Calculated properties

DFT (PBEsol) run on LiTi2O4 (I41/amd, #141) finished: lattice parameter a = 5.908 Å, lattice constant c = 8.355 Å